When C on Al's site next to a vacancy of Al in α-Al2O3 in R-3c (charge +1, spin 3/2, about C1 symmetry, nucleus: Al with 6 O at 1.89 to 1.95 Å, part of the defect, 3.71 Å from the atom with the most spin) is calculated with PBEsol on HSE06 geometries (remark: a state with opposed spins is lower; the ground state is unsure), the ²⁷Al CQ is 3.60 MHz and the atomic spin population (Voronoi partitioning) is 0.000 electrons.

When an Al-site vacancy complexed with an O substitutional on N (V_Al–O_N) in AlN (charge +1, spin 3/2, about Cs symmetry, nucleus: Al with 4 N at 1.87 to 1.88 Å, 1.88 Å from the atom with the most spin, mean of 2 alike, the higher in isotropic coupling's size of 2 such) is calculated with DD-PBE0 on HSE06 geometries (remark: a state with opposed spins is lower; the ground state is unsure; the sign means little, as η is near 1), the ²⁷Al CQ is -2.80 MHz.